Simulation summary

| Crystal | System | Functional | Remark | Infrared intensity per cell, sum of the two in-plane polarizations [km/mol] |
|---|---|---|---|---|
| a-SiO2 terminated by OH at an areal density of 4.1 nm⁻² | band of the antisymmetric Si-O stretch of OH bonded to Si (mixed with the bend of OH bonded to Si; one mode per cell) at the reacting site before the step O-H* + SiMe3Cl → O-SiMe3* + HCl, cell covering 1.5 square nanometres | PBEsol | not checked against measurements; one small patch, and a learned potential made the glass; rough, from few k-points | 200 |